| Formula | Symmetry | Method | Remark | me* [m_e] |
|---|---|---|---|---|
| NaAgIn₂S₄ | No. 82 | vdW-DF3-opt2 | - | 0.16 |
| K₂PbSnAs₂ | No. 156 | DFT (LDA) | - | 0.15 |
| CdSnO₃ | No. 63 | AM05 | - | 0.14 |
| SrCaCdTeO₆ | No. 8 | r2SCAN+D3(BJ)-ATM | - | 0.39 |
| SrCaMgN₆C₆O₆ | No. 146 | HISS | doubtful | 1.67 |
| YHfNO₂ | No. 24 | DFT-HSE06 | - | 0.54 |
| CaGa2Te4 | P-42m | DFT-r2SCAN | - | 0.18 |
| ordered MoTe₀.₂₅S₀.₂₅Se₁.₅ | No. 8 | GFN1-xTB (tight binding) | doubtful: it relaxed to a cell whose proportions differ from the given one's by over 8% | 0.92 |
| LiAlSn₂O₆ | No. 146 | N12 | - | 0.35 |
| ordered Cd₀.₆Mg₀.₄S₀.₆Se₀.₄ | No. 160 | DFT-PBEsol | - | 0.15 |
| SiMoO₅ | No. 15 | DFT-r2SCAN | - | 1.10 |
| AlSc₂In₃N₆ | No. 156 | DFT-PBEsol | doubtful | 0.45 |
| KCaSb | No. 129 | mBJ | - | 0.87 |
| Sr2CaSe3 | P-3m1 | WC | - | 0.39 |
| Rb₂Cu₂OSe | No. 38 | r2SCAN+D3(BJ) | - | 0.46 |
| TiAuGa | No. 216 | LMBJ | - | 0.84 |
| TiZrPtSe₆ | No. 149 | r2SCAN+rVV10 | - | 1.07 |
| In₂S₂Se | No. 9 | r2SCAN+SOC | - | 0.21 |
| ordered BaSe₀.₂₅Te₀.₇₅ | No. 65 | SCAN | doubtful | 0.38 |
| Mg₂Zn₄Se₃S₂Te | No. 1 | SOGGA | - | 0.14 |
| InRhF₆ | No. 148 | DFT-r2SCAN | - | 2.12 |
| InSnS₃ | No. 162 | r2SCAN+rVV10 | - | 0.18 |
| ordered Cs₀.₂₅Rb₀.₇₅Br₂ | No. 8 | DFT-r2SCAN | doubtful | 0.99 |
| ordered Cs₁.₅K₀.₅S | No. 115 | SCAN+rVV10 | - | 0.36 |